formula, symmetry, theory, atomic volume [Å³/atom]
TiPdPb, F4̄3m, EAM (force field), 23.6
Pd₂CdIn₅, Amm2, DFT (PBEsol), 20.8